Simulation summary

[ωB97X-D3(BJ)] gas-phase reaction Si(CH3)3(OCH3) + Si(O)(OSiH3)3 → Si(CH2)(CH3)2(OCH3) + Si(OH)(OSiH3)3, second reactant: a molecular model of a non-bridging oxygen, which is an Si-O radical; surface modeled: silica: reacting C-H bond length in reactant 1 = 1.10 Å, Mayer bond index for the C-H bond that reacts in the first reactant = 0.94, partial charge on the reacting carbon atom of the first reactant (Hirshfeld) = -0.24 e
[r²SCAN] Co substituting for Si at the Σ3 (112)[1-10] symmetric tilt grain boundary in fluorite CoSi2, 0.96 solute atoms per nm² (remark: not checked against measurements): segregation energy at the most favorable site relative to the corresponding bulk CoSi2 site, negative if segregating = -0.79 eV